DFT results

At the DFT-HSE06 level, Cd$_{2}$O$_{6}$SnTi in R3, #146 (remark: doubtful: it includes the strain energy of another functional's geometry) shows a ΔH$_{mix}$ relative to CdTiO$_{3}$ (R$\bar{3}$) and CdSnO$_{3}$ (R$\bar{3}$) of 26.09 meV per atom.